Calculated properties

hybrid DFT (HSE06) run on Ca2I3Br in P-3m1, No. 164 finished: theoretical monolayer bandgap E_g = 5.12 eV
r2SCAN+rVV10 with HSE06 band edges run on C20H14O2 in P-1, No. 2, F at the O position (remark: further charges may be stable) finished: number of unpaired electrons in the +1 charge state = 0.00, number of unpaired electrons in the 0 charge state = 1